First-principles data

r2SCAN+rVV10 gives HfCl4 adsorbed on clean Ru(10-10) surface (0.92 nm² periodic slab model) (remark: r2SCAN+rVV10's magnetism here may be an artefact) a shortest adsorbate–surface Hf–Ru distance (Hf of the adsorbate, Ru of the surface) of 2.56 angstrom, a shortest adsorbate–surface Cl–Ru distance (Cl of the adsorbate, Ru of the surface) of 2.43 angstrom, a max. Δd/d_0 of the molecule's Hf-Cl bonds on adsorption of 9 % and a q_Bader of the adsorbed molecule of -0.34 e.